r²SCAN+rVV10 predicts that F3 H2 Rb1 Si1 (space group R3m, no. 160) has a mean atomic volume of 17 Å³ per atom.
r²SCAN+rVV10 gives As2 Cd2 Se2 Sr3 (space group Pnnm, no. 58) a mean atomic volume of 28 Å³ per atom.